a-InGaZnO4 at a low density of 5.53 g/cm³, Zn atom (bonded to 4 O at 1.93 to 2.10 Å), defect-free, quenched sample 3 | r²SCAN (remark: such values missed their lab check; a learned potential made the glass) | quadrupole coupling C_Q of ⁶⁷Zn 21.2 MHz | field-gradient asymmetry η 0.33